{"formula": "ZrSnSi2O8", "sg": "I-4", "case": "1 + 1 superlattice", "xc": "SCAN", "calculated bandgap [eV]": 3.65}
{"formula": "NbPtSi", "sg": "Pnma, no. 62", "xc": "DFT (PBEsol)", "calculated bandgap [eV]": 0.00}